DFT results

LAK on r2SCAN geometries predicts that an O atom (bonded to 2 Ga and 2 Zn; to 1 In, 1 Ga and 1 Zn without the defect; 2.33 Å from the defect) at interstitial H (charge -1; as a hydroxyl; nearest metals Ga at 2.4 Å, In at 2.6 Å, Ga at 2.7 Å, Ga at 2.9 Å and Zn at 3.1 Å) in amorphous InGaZnO4 (cooled at 3 K/ps) (remark: such values missed their lab check; a learned potential made the glass; metals trap two of the electrons, and in HSE06 such forms are almost never as stable as charge +1; the sign means little, as η is near 1) has a ¹⁷O quadrupole coupling constant (C_Q) of 1.84 MHz.